Relaxed structures from a DFT study of Ag at the coincidence interface of Ir(111) with β-Si3N4(0001)

They can include metastable forms and reference structures, such as a clean host or a free molecule. Learned potentials proposed many of the starting structures, and made any amorphous part.

A periodic cell (AgIr124N96Si72), relaxed in r2SCAN with the first 67 atoms held:
293
Lattice="13.5935 0 0 -6.7967 11.7723 0 -0.6622 -0.2067 22.9038" pbc="T T T"
Ir -0.175 1.789 1.442
Ir 5.171 1.795 1.435
Ir 10.735 1.868 1.389
Ir 0.954 4.197 1.37
Ir -2.969 6.338 1.383
Ir -3.002 11.196 1.44
Ir -0.253 11.193 1.434
Ir 9.219 4.051 1.47
Ir 7.773 6.46 1.53
Ir -0.32 6.565 1.455
Ir 2.485 6.605 1.521
Ir 5.256 11.116 1.526
Ir -1.621 4.132 1.635
Ir 3.691 4.161 1.587
Ir 6.486 4.155 1.584
Ir -4.312 8.729 1.578
Ir 1.13 8.877 1.57
Ir 3.842 8.855 1.643
Ir -5.702 11.151 1.582
Ir 2.544 11.29 1.57
Ir 2.469 1.737 1.694
Ir 7.839 1.787 1.68
Ir 5.148 6.513 1.658
Ir 6.515 8.815 1.656
Ir -1.596 8.893 1.679
Si 2.797 -0.15 20.997
N 4.523 0.003 20.964
N 11.264 1.145 21
N 2.027 1.412 20.97
N 6.979 1.462 20.963
Si 5.244 1.575 20.997
N 0.154 5.288 21.009
N 8.917 5.367 21.014
N -2.249 8.92 20.965
N 1.953 9.21 21.017
N 6.962 9.413 21.047
Si -1.275 10.36 20.984
Si -1.239 2.528 21.108
Si 9.57 3.732 21.108
N 4.636 4.958 21.062
Si -1.589 5.54 21.111
Si 5.614 6.447 21.135
Si 2.742 7.613 21.112
Si 5.185 9.518 21.121
N -2.284 3.933 21.216
N 4.514 7.858 21.194
N 8.872 -0.081 22.366
Si 10.645 0.282 22.378
Si 7.887 1.444 22.43
Si 1.595 2.211 22.436
N 4.719 2.359 22.413
N 2.426 3.825 22.381
Si 4.23 4.003 22.446
Si 1.222 5.179 22.379
Si 8.481 6.345 22.387
N 6.786 6.453 22.375
N 2.162 6.594 22.355
N -4.546 8.063 22.375
Si -2.733 8.147 22.429
Si -5.604 9.538 22.435
Si 1.342 10.043 22.408
N -0.333 10.408 22.403
N 4.593 10.528 22.363
N -4.419 10.777 22.409
N -0.151 2.511 22.5
N 9.013 2.805 22.5
N -2.12 6.487 22.5
Ir 11.984 1.026 3.637
Ir 1.074 5.688 3.634
Ir 9.278 5.682 3.641
Ir 3.863 0.968 3.74
Ir 6.496 0.967 3.742
Ir 5.148 3.341 3.747
Ir -4.332 10.389 3.742
Ir 1.109 10.444 3.733
Ir -1.63 10.457 3.747
Ir 1.075 0.985 3.8
Ir 9.283 1.031 3.804
Ir -0.256 3.34 3.788
Ir 2.431 3.338 3.832
Ir 7.91 3.373 3.797
Ir 10.626 3.361 3.809
Ir -1.612 5.693 3.787
Ir 3.777 5.707 3.784
Ir 6.528 5.679 3.783
Ir -2.966 8.027 3.803
Ir -0.247 8.042 3.77
Ir 7.907 8.027 3.773
Ir 2.439 8.072 3.768
Ir 5.173 8.058 3.824
Ir 3.85 10.447 3.772
Ir 6.556 10.418 3.802
Ir 7.91 0.22 5.934
Ir -0.257 9.627 5.947
Ir -0.272 0.195 6.018
Ir 2.442 0.204 5.978
Ir 5.174 0.216 5.987
Ir 10.636 0.2 5.984
Ir -1.619 2.538 5.977
Ir 1.084 2.548 6.009
Ir 3.814 2.55 5.981
Ir 6.547 2.554 5.965
Ir 9.268 2.577 6.001
Ir -2.987 4.927 5.983
Ir -0.241 4.91 5.971
Ir 2.455 4.926 5.971
Ir 5.154 4.897 5.973
Ir 7.887 4.933 5.988
Ir -4.355 7.258 5.95
Ir -1.605 7.254 5.957
Ir 1.129 7.27 5.974
Ir 3.805 7.275 6.012
Ir 6.531 7.26 6.02
Ir -5.693 9.616 5.991
Ir -2.985 9.62 5.954
Ir 2.456 9.634 5.963
Ir 5.181 9.628 6.016
Ir -0.242 6.481 8.133
Ir -1.618 8.816 8.123
Ir 1.1 8.835 8.138
Ir -2.97 11.172 8.127
Ir -0.183 11.245 8.139
Ir 2.488 11.196 8.146
Ir 2.473 1.744 8.231
Ir 5.194 1.776 8.175
Ir 7.919 1.789 8.185
Ir 10.653 1.782 8.217
Ir -1.601 4.137 8.156
Ir 1.099 4.139 8.199
Ir 3.8 4.129 8.182
Ir 6.543 4.119 8.175
Ir 9.269 4.144 8.222
Ir -3.053 6.533 8.201
Ir 5.168 6.465 8.204
Ir 7.901 6.487 8.211
Ir -4.348 8.821 8.211
Ir 3.801 8.831 8.196
Ir 6.526 8.835 8.237
Ir -5.709 11.191 8.241
Ir -0.267 1.746 8.257
Ir 2.424 6.479 8.342
Ir 5.18 11.156 8.332
Ir -1.663 5.817 10.247
Ir -1.472 10.414 10.171
Ir 9.299 0.986 10.327
Ir 2.449 3.327 10.337
Ir -0.265 8.023 10.287
Ir 5.055 7.977 10.342
Ir 1.176 10.386 10.348
Ir -4.297 10.457 10.34
Ir 3.93 0.906 10.395
Ir 6.721 0.971 10.443
Ir -0.228 3.253 10.418
Ir 5.216 3.275 10.402
Ir 7.949 3.349 10.416
Ir 10.69 3.403 10.419
Ir 6.516 5.648 10.38
Ir 11.909 0.923 10.492
Ir 1.175 1.036 10.5
Ir 3.816 5.541 10.477
Ir 9.242 5.734 10.468
Ir -2.862 8.193 10.55
Ir 6.609 10.381 10.505
Ir 0.97 5.615 10.575
Ir 2.313 7.995 10.66
Ir 3.809 10.345 10.671
Ag 7.94 8.038 10.815
N 2.167 9.664 11.967
Si 5.163 1.839 12.413
Si -1.439 10.394 12.439
N 4.322 0.205 12.49
N 11.575 1.082 12.525
N 1.693 1.236 12.502
N 6.799 1.352 12.499
Si -1.181 2.57 12.503
Si 9.374 3.766 12.455
N -2.399 3.866 12.508
N 0.142 5.429 12.522
N 8.99 5.423 12.516
Si -1.584 5.528 12.501
Si 5.779 6.327 12.457
Si 3.222 6.907 12.513
N 4.77 7.845 12.478
N -2.341 8.908 12.478
Si 5.169 9.573 12.503
N 6.885 9.588 12.496
Si -4.206 11.549 12.464
N 4.25 5.415 12.642
Si 1.539 10.231 13.648
N 9.046 0.068 13.684
N -0.254 10.336 13.745
Si 10.824 0.235 13.805
Si 7.936 1.437 13.776
Si 1.459 2.302 13.822
N 2.196 3.919 13.765
N -4.618 7.901 13.795
Si -2.853 8.039 13.838
Si -5.643 9.35 13.83
N 4.702 2.646 13.878
N 8.937 2.885 13.877
Si 3.907 4.198 13.884
Si 1.148 5.344 13.872
N 6.621 6.334 13.943
Si 8.372 6.266 13.862
N -2.118 6.427 13.9
N 2.23 6.751 13.91
N 4.633 10.363 13.942
N -4.553 10.695 13.927
N -0.243 2.621 13.956
N 1.983 9.319 15.146
N 4.518 0.03 15.216
Si -1.239 10.34 15.235
N 11.303 1.072 15.289
N 2 1.456 15.28
N 6.981 1.464 15.264
Si 5.224 1.673 15.265
Si -1.271 2.522 15.336
Si 9.509 3.756 15.301
N -2.322 3.944 15.295
N 4.48 5.011 15.332
N 0.172 5.402 15.324
N 8.825 5.384 15.317
Si -1.598 5.566 15.326
Si 5.548 6.422 15.33
Si 2.718 7.7 15.27
N 4.495 7.86 15.261
N -2.285 8.9 15.276
N 6.967 9.318 15.298
Si 5.206 9.489 15.325
Si -4.053 11.612 15.296
Si 1.521 10.167 16.64
N 9.032 0.016 16.67
Si 10.796 0.203 16.713
Si 7.986 1.452 16.691
Si 1.511 2.328 16.715
N 4.741 2.521 16.72
N 9.015 2.899 16.743
N 2.231 3.956 16.726
Si 1.188 5.399 16.733
Si 8.314 6.246 16.738
N 2.208 6.858 16.725
N -4.564 7.87 16.723
Si -2.797 8.055 16.716
Si -5.612 9.305 16.723
N -0.246 10.324 16.671
N -4.573 10.751 16.727
N -0.259 2.495 16.763
Si 3.997 4.136 16.752
N -2.069 6.434 16.764
N 6.542 6.415 16.763
N 4.725 10.354 16.76
N 4.511 0.014 18.118
N 2.002 1.454 18.149
N 7.004 1.465 18.138
Si 5.231 1.637 18.143
N -2.273 8.9 18.146
N 2.006 9.3 18.108
Si -1.239 10.35 18.121
N 11.312 1.054 18.157
Si -1.25 2.501 18.2
Si 9.535 3.753 18.187
N -2.292 3.938 18.216
N 4.522 4.986 18.192
N 0.198 5.402 18.172
N 8.796 5.367 18.171
Si -1.571 5.561 18.198
Si 5.553 6.435 18.208
Si 2.74 7.682 18.171
N 4.505 7.865 18.201
N 6.991 9.323 18.173
Si 5.22 9.488 18.197
Si -4.055 11.603 18.151
N 9.046 0.004 19.613
Si 10.81 0.198 19.589
Si 8.009 1.451 19.569
Si 1.517 2.323 19.584
N -0.255 2.486 19.64
N 4.744 2.5 19.584
N 9.036 2.901 19.633
N 2.251 3.948 19.645
Si 4.033 4.122 19.625
Si 1.198 5.383 19.597
Si 8.318 6.233 19.604
N -2.051 6.419 19.642
N 6.558 6.433 19.634
N 2.245 6.812 19.607
N -4.561 7.862 19.637
Si -2.788 8.037 19.578
Si -5.607 9.316 19.608
Si 1.519 10.145 19.567
N -0.24 10.335 19.555
N 4.722 10.35 19.626
N -4.556 10.74 19.582

A periodic cell (AgIr125N96Si72), relaxed in r2SCAN with the first 67 atoms held:
294
Lattice="13.5935 0 0 -6.7967 11.7723 0 -0.6622 -0.2067 22.9038" pbc="T T T"
Ir -0.175 1.789 1.442
Ir 5.171 1.795 1.435
Ir 10.735 1.868 1.389
Ir 0.954 4.197 1.37
Ir -2.969 6.338 1.383
Ir -3.002 11.196 1.44
Ir -0.253 11.193 1.434
Ir 9.219 4.051 1.47
Ir 7.773 6.46 1.53
Ir -0.32 6.565 1.455
Ir 2.485 6.605 1.521
Ir 5.256 11.116 1.526
Ir -1.621 4.132 1.635
Ir 3.691 4.161 1.587
Ir 6.486 4.155 1.584
Ir -4.312 8.729 1.578
Ir 1.13 8.877 1.57
Ir 3.842 8.855 1.643
Ir -5.702 11.151 1.582
Ir 2.544 11.29 1.57
Ir 2.469 1.737 1.694
Ir 7.839 1.787 1.68
Ir 5.148 6.513 1.658
Ir 6.515 8.815 1.656
Ir -1.596 8.893 1.679
Si 2.797 -0.15 20.997
N 4.523 0.003 20.964
N 11.264 1.145 21
N 2.027 1.412 20.97
N 6.979 1.462 20.963
Si 5.244 1.575 20.997
N 0.154 5.288 21.009
N 8.917 5.367 21.014
N -2.249 8.92 20.965
N 1.953 9.21 21.017
N 6.962 9.413 21.047
Si -1.275 10.36 20.984
Si -1.239 2.528 21.108
Si 9.57 3.732 21.108
N 4.636 4.958 21.062
Si -1.589 5.54 21.111
Si 5.614 6.447 21.135
Si 2.742 7.613 21.112
Si 5.185 9.518 21.121
N -2.284 3.933 21.216
N 4.514 7.858 21.194
N 8.872 -0.081 22.366
Si 10.645 0.282 22.378
Si 7.887 1.444 22.43
Si 1.595 2.211 22.436
N 4.719 2.359 22.413
N 2.426 3.825 22.381
Si 4.23 4.003 22.446
Si 1.222 5.179 22.379
Si 8.481 6.345 22.387
N 6.786 6.453 22.375
N 2.162 6.594 22.355
N -4.546 8.063 22.375
Si -2.733 8.147 22.429
Si -5.604 9.538 22.435
Si 1.342 10.043 22.408
N -0.333 10.408 22.403
N 4.593 10.528 22.363
N -4.419 10.777 22.409
N -0.151 2.511 22.5
N 9.013 2.805 22.5
N -2.12 6.487 22.5
Ir 11.98 1.028 3.637
Ir 1.072 5.694 3.633
Ir 9.274 5.687 3.648
Ir 3.862 0.973 3.74
Ir 6.496 0.973 3.743
Ir 5.146 3.346 3.748
Ir -4.333 10.393 3.741
Ir 1.107 10.446 3.737
Ir -1.624 10.468 3.739
Ir 1.072 0.991 3.797
Ir 9.278 1.035 3.807
Ir -0.261 3.344 3.787
Ir 2.427 3.343 3.829
Ir 7.902 3.369 3.787
Ir 10.62 3.365 3.809
Ir -1.616 5.697 3.784
Ir 3.774 5.711 3.784
Ir 6.527 5.686 3.789
Ir -2.971 8.033 3.807
Ir -0.251 8.048 3.772
Ir 7.905 8.029 3.769
Ir 2.437 8.076 3.77
Ir 5.169 8.063 3.825
Ir 6.55 10.422 3.804
Ir 3.84 10.455 3.763
Ir 7.904 0.227 5.934
Ir -2.996 9.628 5.949
Ir -0.267 9.635 5.947
Ir -0.279 0.206 6.012
Ir 2.437 0.213 5.974
Ir 5.166 0.219 5.99
Ir 10.632 0.206 5.983
Ir -1.626 2.547 5.975
Ir 1.08 2.556 6.006
Ir 3.81 2.558 5.978
Ir 6.544 2.568 5.972
Ir 9.262 2.59 6.004
Ir -2.993 4.937 5.984
Ir -0.246 4.915 5.966
Ir 2.449 4.933 5.969
Ir 5.15 4.904 5.973
Ir 7.884 4.94 5.99
Ir -4.362 7.267 5.954
Ir -1.611 7.26 5.955
Ir 1.123 7.277 5.972
Ir 3.797 7.28 6.012
Ir 6.526 7.267 6.017
Ir -5.697 9.627 5.98
Ir 2.457 9.64 5.963
Ir 5.181 9.633 6.022
Ir -0.254 6.487 8.129
Ir -1.631 8.827 8.113
Ir 1.094 8.846 8.132
Ir -2.984 11.179 8.128
Ir 2.477 11.206 8.143
Ir -0.191 11.254 8.143
Ir 2.471 1.754 8.229
Ir 5.188 1.787 8.177
Ir 7.912 1.798 8.184
Ir 10.645 1.797 8.217
Ir -1.609 4.149 8.156
Ir 1.092 4.145 8.194
Ir 3.797 4.137 8.181
Ir 6.537 4.133 8.185
Ir 9.261 4.161 8.222
Ir -3.046 6.535 8.199
Ir 5.151 6.464 8.187
Ir -4.352 8.829 8.225
Ir 3.789 8.837 8.191
Ir 6.514 8.843 8.228
Ir -5.714 11.217 8.223
Ir -0.274 1.758 8.252
Ir 7.901 6.519 8.258
Ir 5.171 11.168 8.323
Ir 2.416 6.49 8.353
Ir -1.493 10.417 10.17
Ir 9.29 0.998 10.322
Ir 2.45 3.336 10.331
Ir -1.672 5.823 10.251
Ir -0.293 8.036 10.261
Ir 5.072 7.99 10.336
Ir 1.165 10.394 10.344
Ir -4.337 10.451 10.35
Ir 3.918 0.914 10.394
Ir 6.711 0.982 10.441
Ir -0.237 3.27 10.418
Ir 5.212 3.284 10.414
Ir 7.946 3.36 10.421
Ir 10.681 3.417 10.415
Ir 6.531 5.685 10.391
Ir 11.899 0.938 10.48
Ir 1.164 1.053 10.489
Ir 3.808 5.552 10.484
Ir 9.211 5.803 10.501
Ir 7.846 8.105 10.477
Ir 6.58 10.418 10.5
Ir 0.969 5.616 10.552
Ir -2.931 8.208 10.57
Ir 2.305 8 10.679
Ir 3.798 10.36 10.659
N 2.189 9.694 11.971
Si 5.178 1.841 12.41
Si 9.353 3.759 12.445
N 7.001 9.323 12.371
Si 5.24 9.524 12.442
Si -1.464 10.428 12.429
N 4.307 0.215 12.498
N 11.599 1.083 12.512
N 1.675 1.227 12.501
N 6.801 1.311 12.519
Si -1.17 2.574 12.493
N -2.412 3.847 12.512
N 9.003 5.423 12.533
Si -1.613 5.489 12.494
Si 5.79 6.305 12.472
Si 3.238 6.892 12.503
N 4.783 7.819 12.476
N -2.328 8.904 12.51
Si -4.219 11.55 12.45
N 0.136 5.464 12.551
N 4.258 5.401 12.661
Ag 0.103 7.901 12.96
Si 1.585 10.254 13.64
N 9.086 0.073 13.695
N -0.24 10.308 13.742
Si 10.873 0.221 13.785
Si 7.949 1.43 13.779
Si 1.459 2.282 13.821
N 2.21 3.894 13.771
N -4.589 7.868 13.837
Si -5.599 9.295 13.815
N 4.72 2.637 13.884
N 8.932 2.884 13.879
Si 3.922 4.181 13.891
Si 1.158 5.287 13.892
Si 8.382 6.245 13.877
N -2.102 6.415 13.911
N 2.222 6.742 13.912
Si -2.855 8.024 13.862
N 4.745 10.356 13.885
N -4.568 10.683 13.912
N -0.236 2.635 13.955
N 6.633 6.315 13.956
N 2.01 9.316 15.14
N 4.521 0.014 15.211
Si -1.236 10.333 15.248
N 11.329 1.053 15.279
N 2.001 1.441 15.279
N 6.992 1.441 15.269
Si 5.235 1.66 15.265
Si -1.261 2.512 15.334
Si 9.512 3.743 15.304
N -2.317 3.929 15.299
N 4.482 5.003 15.339
N 0.179 5.387 15.337
N 8.835 5.369 15.331
Si -1.595 5.545 15.339
Si 5.56 6.406 15.335
Si 2.744 7.69 15.279
N 4.511 7.849 15.253
N -2.269 8.886 15.29
N 6.993 9.29 15.277
Si 5.24 9.475 15.302
Si -4.056 11.597 15.288
Si 1.535 10.162 16.643
N 9.046 0.007 16.669
Si 10.812 0.193 16.704
Si 7.995 1.441 16.696
Si 1.517 2.317 16.715
N 4.749 2.51 16.719
N 9.024 2.886 16.746
N 2.238 3.946 16.727
Si 1.198 5.388 16.745
Si 8.322 6.234 16.746
N 2.216 6.852 16.726
N -4.553 7.858 16.733
Si -2.789 8.042 16.729
Si -5.601 9.291 16.718
N -0.234 10.314 16.672
N 4.741 10.341 16.735
N -4.565 10.739 16.722
N -0.252 2.489 16.762
Si 4.005 4.125 16.757
N -2.06 6.423 16.769
N 6.55 6.405 16.768
N 4.517 0.006 18.114
N 2.007 1.447 18.148
N 7.01 1.456 18.139
Si 5.237 1.63 18.145
N 2.013 9.295 18.109
Si -1.232 10.343 18.124
Si -4.05 11.595 18.149
N 11.321 1.045 18.15
Si -1.244 2.493 18.199
Si 9.54 3.745 18.19
N -2.287 3.93 18.217
N 4.526 4.98 18.193
N 0.204 5.397 18.177
N 8.801 5.359 18.178
Si -1.565 5.552 18.205
Si 5.558 6.429 18.21
Si 2.747 7.678 18.176
N 4.51 7.859 18.196
N -2.265 8.894 18.151
N 6.996 9.316 18.165
Si 5.226 9.482 18.187
N 9.051 0.001 19.611
Si 10.815 0.195 19.587
Si 8.011 1.447 19.573
Si 1.52 2.319 19.584
N -0.252 2.482 19.639
N 4.747 2.496 19.581
N 9.039 2.897 19.634
N 2.253 3.944 19.644
Si 4.036 4.119 19.628
Si 1.202 5.379 19.603
Si 8.32 6.23 19.607
N -2.05 6.416 19.642
N 6.56 6.431 19.635
N 2.248 6.808 19.607
N -4.56 7.859 19.636
Si -2.787 8.034 19.583
Si -5.607 9.313 19.608
Si 1.523 10.144 19.569
N -0.236 10.332 19.555
N 4.726 10.346 19.617
N -4.554 10.737 19.58

A periodic cell (AgIr124N96Si72), relaxed in r2SCAN with the first 67 atoms held:
293
Lattice="13.5935 0 0 -6.7967 11.7723 0 -0.6622 -0.2067 22.9038" pbc="T T T"
Ir -0.175 1.789 1.442
Ir 5.171 1.795 1.435
Ir 10.735 1.868 1.389
Ir 0.954 4.197 1.37
Ir -2.969 6.338 1.383
Ir -3.002 11.196 1.44
Ir -0.253 11.193 1.434
Ir 9.219 4.051 1.47
Ir 7.773 6.46 1.53
Ir -0.32 6.565 1.455
Ir 2.485 6.605 1.521
Ir 5.256 11.116 1.526
Ir -1.621 4.132 1.635
Ir 3.691 4.161 1.587
Ir 6.486 4.155 1.584
Ir -4.312 8.729 1.578
Ir 1.13 8.877 1.57
Ir 3.842 8.855 1.643
Ir -5.702 11.151 1.582
Ir 2.544 11.29 1.57
Ir 2.469 1.737 1.694
Ir 7.839 1.787 1.68
Ir 5.148 6.513 1.658
Ir 6.515 8.815 1.656
Ir -1.596 8.893 1.679
Si 2.797 -0.15 20.997
N 4.523 0.003 20.964
N 11.264 1.145 21
N 2.027 1.412 20.97
N 6.979 1.462 20.963
Si 5.244 1.575 20.997
N 0.154 5.288 21.009
N 8.917 5.367 21.014
N -2.249 8.92 20.965
N 1.953 9.21 21.017
N 6.962 9.413 21.047
Si -1.275 10.36 20.984
Si -1.239 2.528 21.108
Si 9.57 3.732 21.108
N 4.636 4.958 21.062
Si -1.589 5.54 21.111
Si 5.614 6.447 21.135
Si 2.742 7.613 21.112
Si 5.185 9.518 21.121
N -2.284 3.933 21.216
N 4.514 7.858 21.194
N 8.872 -0.081 22.366
Si 10.645 0.282 22.378
Si 7.887 1.444 22.43
Si 1.595 2.211 22.436
N 4.719 2.359 22.413
N 2.426 3.825 22.381
Si 4.23 4.003 22.446
Si 1.222 5.179 22.379
Si 8.481 6.345 22.387
N 6.786 6.453 22.375
N 2.162 6.594 22.355
N -4.546 8.063 22.375
Si -2.733 8.147 22.429
Si -5.604 9.538 22.435
Si 1.342 10.043 22.408
N -0.333 10.408 22.403
N 4.593 10.528 22.363
N -4.419 10.777 22.409
N -0.151 2.511 22.5
N 9.013 2.805 22.5
N -2.12 6.487 22.5
Ir 11.977 1.026 3.636
Ir 1.068 5.69 3.635
Ir 9.272 5.686 3.643
Ir 3.86 0.971 3.741
Ir 6.492 0.97 3.74
Ir 5.143 3.345 3.747
Ir -4.335 10.393 3.743
Ir 1.105 10.448 3.745
Ir -1.629 10.464 3.738
Ir 1.069 0.989 3.798
Ir 9.275 1.035 3.808
Ir -0.266 3.34 3.787
Ir 2.423 3.34 3.829
Ir 7.899 3.367 3.794
Ir 10.613 3.361 3.806
Ir -1.626 5.691 3.795
Ir 3.779 5.707 3.789
Ir 6.525 5.686 3.789
Ir -2.976 8.031 3.806
Ir -0.254 8.043 3.767
Ir 7.903 8.028 3.769
Ir 2.433 8.074 3.767
Ir 5.168 8.063 3.824
Ir 6.548 10.421 3.804
Ir 3.839 10.455 3.765
Ir 7.896 0.219 5.933
Ir -0.272 9.624 5.944
Ir -0.286 0.205 6.011
Ir 2.432 0.211 5.973
Ir 5.163 0.217 5.99
Ir 10.623 0.206 5.988
Ir -1.636 2.545 5.978
Ir 1.073 2.554 6.009
Ir 3.806 2.554 5.981
Ir 6.54 2.567 5.975
Ir 9.25 2.588 6.019
Ir -2.995 4.937 5.981
Ir -0.247 4.915 5.966
Ir 2.441 4.931 5.965
Ir 5.149 4.9 5.977
Ir 7.879 4.936 6.001
Ir -4.366 7.265 5.952
Ir -1.613 7.26 5.954
Ir 1.118 7.272 5.974
Ir 3.792 7.282 6.004
Ir 6.523 7.265 6.018
Ir -5.702 9.625 5.98
Ir -2.995 9.622 5.955
Ir 2.45 9.635 5.963
Ir 5.176 9.632 6.024
Ir -0.263 6.486 8.138
Ir -1.633 8.823 8.121
Ir 1.084 8.835 8.137
Ir -2.993 11.177 8.128
Ir -0.196 11.244 8.135
Ir 2.47 11.201 8.142
Ir 2.461 1.749 8.231
Ir -0.285 1.758 8.25
Ir 5.191 1.786 8.184
Ir 7.905 1.795 8.184
Ir 10.623 1.801 8.239
Ir -1.618 4.142 8.163
Ir 1.083 4.15 8.194
Ir 3.78 4.14 8.171
Ir 6.523 4.13 8.194
Ir 9.266 4.168 8.212
Ir -3.054 6.541 8.204
Ir 5.138 6.47 8.176
Ir -4.36 8.83 8.228
Ir 3.784 8.839 8.188
Ir 6.509 8.846 8.225
Ir -5.721 11.22 8.22
Ir 2.413 6.488 8.34
Ir 7.902 6.512 8.273
Ir 5.165 11.171 8.329
Ir -1.679 5.813 10.248
Ir -1.493 10.411 10.171
Ir 9.288 0.95 10.322
Ir 2.43 3.345 10.326
Ir -0.293 8.024 10.291
Ir 5.053 7.996 10.332
Ir -4.348 10.455 10.345
Ir 3.924 0.894 10.39
Ir 6.679 0.935 10.417
Ir -0.245 3.264 10.403
Ir 5.119 3.267 10.397
Ir 6.495 5.753 10.362
Ir 1.154 10.365 10.351
Ir 11.878 0.94 10.496
Ir 1.161 1.046 10.502
Ir 10.648 3.397 10.467
Ir 3.805 5.559 10.478
Ir 9.221 5.84 10.507
Ir 7.829 8.114 10.506
Ir 6.577 10.432 10.503
Ir 0.965 5.626 10.553
Ir -2.939 8.202 10.561
Ag 7.859 3.379 10.655
Ir 2.303 7.989 10.672
Ir 3.784 10.356 10.663
N 2.167 9.652 11.967
Si 5.19 1.841 12.403
N 7.024 9.298 12.357
Si 5.256 9.524 12.437
Si -1.425 10.38 12.438
N 4.344 0.201 12.49
N 11.609 1.104 12.524
N 1.714 1.241 12.502
N 6.843 1.384 12.481
Si -1.109 2.568 12.503
Si 9.561 3.782 12.547
N -2.283 3.898 12.546
N 8.986 5.375 12.528
N 0.207 5.457 12.518
Si -1.502 5.56 12.497
Si 5.799 6.312 12.474
Si 3.241 6.903 12.514
N 4.788 7.824 12.473
N -2.329 8.898 12.485
Si -4.188 11.552 12.453
N 4.27 5.405 12.648
Si 1.56 10.221 13.64
N 9.092 0.051 13.674
N -0.232 10.334 13.743
Si 10.88 0.218 13.784
Si 7.978 1.425 13.768
Si 1.497 2.298 13.83
N 2.228 3.912 13.775
N -4.557 7.852 13.828
Si -2.807 8.017 13.848
Si -5.57 9.281 13.812
N 4.732 2.638 13.877
N 9.006 2.865 13.892
Si 3.936 4.189 13.886
Si 1.188 5.341 13.88
Si 8.398 6.235 13.879
N -2.069 6.417 13.905
N 2.265 6.747 13.92
N 4.774 10.361 13.878
N -4.555 10.684 13.908
N -0.2 2.617 13.968
N 6.649 6.319 13.954
N 2.019 9.319 15.141
N 4.536 0.018 15.21
Si -1.216 10.333 15.234
N 11.339 1.052 15.278
N 2.028 1.445 15.283
N 7.014 1.457 15.255
Si 5.249 1.663 15.259
Si -1.24 2.508 15.337
Si 9.541 3.74 15.333
N -2.293 3.931 15.312
N 4.505 5.003 15.336
N 0.201 5.392 15.325
N 8.847 5.36 15.336
Si -1.565 5.553 15.331
Si 5.572 6.412 15.336
Si 2.751 7.697 15.273
N 4.527 7.855 15.255
N -2.256 8.892 15.281
N 7.013 9.285 15.27
Si 5.259 9.476 15.298
Si -4.037 11.597 15.288
Si 1.544 10.161 16.637
N 9.057 0.008 16.666
Si 10.823 0.192 16.703
Si 8.006 1.439 16.694
Si 1.533 2.319 16.717
N 4.764 2.512 16.715
N 2.253 3.947 16.728
Si 1.211 5.392 16.737
Si 8.334 6.235 16.748
N 2.229 6.854 16.726
N -4.54 7.857 16.731
Si -2.774 8.046 16.718
Si -5.587 9.29 16.716
N -0.224 10.32 16.67
N 4.757 10.343 16.732
N -4.555 10.74 16.721
N -0.238 2.484 16.767
N 9.037 2.883 16.759
Si 4.019 4.127 16.753
N -2.047 6.424 16.763
N 6.562 6.408 16.77
N 4.523 0.007 18.114
N 7.016 1.455 18.135
Si 5.243 1.63 18.142
N -2.258 8.895 18.147
N 2.021 9.297 18.109
Si -1.224 10.344 18.119
Si -4.042 11.595 18.149
N 11.328 1.045 18.151
N 2.016 1.447 18.152
Si -1.236 2.493 18.2
Si 9.549 3.746 18.2
N -2.279 3.931 18.221
N 4.536 4.98 18.192
N 0.212 5.397 18.171
N 8.809 5.359 18.181
Si -1.557 5.554 18.201
Si 5.565 6.43 18.209
Si 2.753 7.678 18.174
N 4.518 7.86 18.198
N 7.004 9.316 18.161
Si 5.234 9.482 18.184
N 9.054 0.001 19.612
Si 10.818 0.195 19.585
Si 8.014 1.445 19.572
Si 1.524 2.32 19.584
N -0.248 2.482 19.642
N 4.751 2.496 19.579
N 9.042 2.896 19.638
N 2.257 3.945 19.645
Si 4.039 4.119 19.624
Si 1.205 5.38 19.601
Si 8.323 6.232 19.608
N -2.045 6.417 19.64
N 6.564 6.432 19.637
N 2.252 6.809 19.607
N -4.556 7.86 19.637
Si -2.782 8.035 19.578
Si -5.603 9.313 19.607
Si 1.526 10.143 19.566
N -0.233 10.333 19.556
N 4.731 10.346 19.615
N -4.551 10.737 19.58
